DFT results

NaAgTl2S2Se2 (space group C2) by r2SCAN0 (remark: doubtful: it includes the strain energy of another functional's geometry) -> alloy formation enthalpy from the I212121 parent compounds AgTlSSe and NaTlSSe 4.265 meV atom⁻¹
LiS8 (space group C2/m) by r2SCAN+D3(BJ) -> formation energy from the elements -0.23 eV atom⁻¹
In3Te4 (space group R-3m) by r2SCAN+D3(BJ) -> lowest Γ-point phonon frequency excluding acoustic modes (imaginary reported as negative) 18.71 cm⁻¹
tetragonal NiZr₂Hf (space group P4/mmm) by HISS (remark: without LO-TO splitting) -> highest Γ-point phonon frequency 181 cm⁻¹
rhombohedral HgRb₄P₂ (space group R3̄m) by GAM (remark: doubtful) -> direction-averaged optical dielectric constant 4.859, zero-frequency electronic refractive index (directional average) 2.204
orthorhombic Ba₅P₄ (space group Cmce), (001) plane strained biaxially by -1.5% by CHGNet 0.3.0+D3(BJ) (machine-learned potential) -> elastic strain energy 1.718 meV atom⁻¹, average in-plane normal stress (+ tensile, − compressive) -0.613 GPa
Ag2MnSnSe4 (space group I-42m) by SevenNet-l3i5 (machine-learned potential) -> c44 15.93 GPa, Poisson's ratio νH in the Hill approximation 0.388, speed of sound (longitudinal, polycrystalline) 3.322 km/s, aggregate shear-wave velocity VS 1.422 km/s, elastic Debye temperature θD 158.1 K
orthorhombic Sn₂Cu₂PdAg₃ (space group Amm2) by DFT-LDA -> volume 15.9 Å³ per atom
cubic BaNaRb₂F₆ (space group Fm3̄m) by GGA-PBEsol -> theoretical bandgap energy 0.00 eV
FeBiO4 (space group Cmmm) by HSE (remark: doubtful) -> theoretical bandgap energy 1.07 eV
B2 MnNi by r2SCAN-L -> net spin moment 2.26 Bohr magnetons per atom
hexagonal SnAuBa (space group P6₃/mmc), (112̄0) plane strained biaxially by +0.75% by r²SCAN -> density of electronic states g(E) within roughly 0.2 eV on either side of the Fermi level 0.959 states/eV per atom, elastic strain energy 0.423 meV atom⁻¹, average in-plane normal stress (+ tensile, − compressive) 0.324 GPa
orthorhombic MoNbN₂ (space group Pmc2₁) by MS1 -> density of electronic states g(E) within roughly 0.2 eV on either side of the Fermi level 0.404 states/eV per atom
monoclinic SiBr₂Cl (space group C2/m), at 2 GPa by BEEF-vdW -> theoretical bandgap energy 4.29 eV
rhombohedral LuNaTe₂ (space group R3̄m) by DD-r2SCANH -> theoretical bandgap energy 2.36 eV
tetragonal AlGa₂InAs₄ (space group I4̄) by HSE -> theoretical bandgap energy 1.43 eV